formula; functional; d_TS(C-N), breaking bond [Å]; ν‡ (magnitude of the imaginary frequency, fixed slab) [cm⁻¹]; net Bader charge on the adsorbate in the activated complex [e]; zero-point energy contribution to the forward activation barrier [eV]
CH2NH* dissociation into CH2* and NH* on Ir(111); rev-vdW-DF2; 2.20; 480; -0.49; -0.13